Simulation summary

amorphous InGaZnO4, O atom (neighbours Ga at 1.84 Å (which has 5 O), In at 2.09 Å (5 O), In at 2.13 Å (6 O); 2.51 Å from the defect) at interstitial H (charge -1; as H on metal; nearest metals Ga at 1.8 Å, In at 2.0 Å, Ga at 2.9 Å, In at 2.9 Å and In at 3.0 Å) by LAK ΔSCF on r2SCAN geometries (remark: not checked against measurements; a learned potential made the glass; usually not the lowest form at this charge; without the cell's charged background, about 0.2 eV higher per unit of positive charge) => O 1s chemical shift in binding energy, referenced to the average of all O sites in the defect-free film -0.53 eV